| formula | system | method | remark | result |
|---|---|---|---|---|
| an antiparallel bilayer of HfSe2 midway between AbC AcB and AbC BaC stacking | under a vertical pressure of 2 GPa, sites lettered from the bottom, anions in capitals | r2SCAN+rVV10 | not checked against measurements | energy (enthalpy) change on going from AbC AcB to this stacking 25.24 meV per unit cell; vertical distance between the nearest atomic planes of adjacent layers 3.038 angstrom |
| antiparallel bilayer PtS₂ halfway between the AbC AcB and AbC BaC stackings | under a normal load of 8 GPa, stacking sequence read from the bottom, uppercase = anion | optB86b-vdW | not checked against measurements; sensitive to the choice of valence shells | energy (enthalpy) change on going from AbC AcB to this stacking 82.00 meV per unit cell; vertical distance between the nearest atomic planes of adjacent layers 2.368 angstrom |
| PtSe₂/PtSe₂ bilayer in AbC CbA registry with the top layer rotated in plane by 180° | under a normal load of 1 GPa, stacking sequence read from the bottom, uppercase = anion | r2SCAN+rVV10 | not checked against measurements | energy (enthalpy) change on going from AbC AcB to this stacking 171.40 meV per unit cell; vertical distance between the nearest atomic planes of adjacent layers 3.652 angstrom |
| SnS₂/SnS₂ bilayer in AbC CbA registry with the top layer rotated in plane by 180° | under a normal load of 8 GPa, stacking sequence read from the bottom, uppercase = anion | DFT-LDA | not checked against measurements | energy (enthalpy) change on going from AbC AcB to this stacking 531.99 meV per unit cell; vertical distance between the nearest atomic planes of adjacent layers 3.029 angstrom |
| antiparallel bilayer of HfS2 with its upper layer shifted 5/12 of the cell's long diagonal from AbC CbA stacking | under a vertical pressure of 8 GPa, sites lettered from the bottom, anions in capitals, AbC AcB is at 1/3 | r2SCAN+rVV10 | not checked against measurements | energy (enthalpy) change on going from AbC AcB to this stacking 30.02 meV per unit cell; vertical distance between the nearest atomic planes of adjacent layers 2.583 angstrom; electrostatic potential difference (vacuum above minus vacuum below) 6.6 mV |
| ZrSe₂/ZrSe₂ bilayer in AbC CbA registry with the top layer rotated in plane by 180° | under a normal load of 8 GPa, stacking sequence read from the bottom, uppercase = anion | optB86b-vdW | not checked against measurements; sensitive to the choice of valence shells | energy (enthalpy) change on going from AbC AcB to this stacking 345.18 meV per unit cell; vertical distance between the nearest atomic planes of adjacent layers 2.994 angstrom |
| an antiparallel bilayer of SnSe2 midway between AbC AcB and AbC BaC stacking | under a vertical pressure of 4 GPa, sites lettered from the bottom, anions in capitals | HSE06-D3(BJ) on r2SCAN+rVV10 geometries | not checked against measurements; sensitive to the layer spacing, which this method didn't relax | energy (enthalpy) change on going from AbC AcB to this stacking 76.47 meV per unit cell |